First-principles data

clean Ir(111), surface Ir atom (bonded to 9 Ir, and to Zr of the adsorbate; 0.1 Å above the adsorbate-free surface's top heavy atom) beside reacted ZrCp(NMe2)3 (split into C9H17N2Zr (on Ir) and C2H6N (on Ir)), coverage 0.98 × 10¹⁴ cm⁻² by r2SCAN+rVV10 (remark: other products may be lower) => smallest bond length d(Ir–Ir) 2.66 Å, Ir-Ir bond length (max) 2.84 Å, Ir–Zr bond length to the adsorbate 2.70 Å